At the LDA level, Ni3Ga (Pm-3m) shows a net magnetic moment of 0.17 μB/atom. Experimentally, Ni3Ga (Pm-3m) has a saturation moment per atom of 0.122 μB (doped with 1 at.% Fe; printed per Fe atom, magnetization).
At the LDA level, triclinic HFeO₂ (P1̄) (at 4 GPa) shows a net magnetic moment of 0.00 μB/atom.
According to PBEsol, trigonal SrMn₂As₂ (strontium manganese arsenide) (P3̄m1) (+2% biaxial strain in the (0001) plane, other dimensions held) (remark: not the ground state) has a net magnetic moment of 1.07 μB/atom.
At the PBE+U level, triclinic Na₄Cr₆TlO₁₂ (sodium chromium thallium oxide) (P1̄) shows a net magnetic moment of 0.74 μB/atom.
At the LDA level, cubic ScFeS₃ (scandium iron sulfide) (Pm3̄m) (remark: doubtful) shows a net magnetic moment of 0.48 μB/atom.
At the PBE level, trigonal Mg₂Mn₂SeTe₃ (P3m1) (remark: not the ground state) shows a net magnetic moment of 1.24 μB/atom.
According to PBE, tetragonal Pb₂TiVO₆ (lead titanium vanadium oxide) (P4/mmm) has a net magnetic moment of 0.10 μB/atom.
According to PBE, V-phase Nb₄Ni₄Si₇ has a net magnetic moment of 0.00 μB/atom.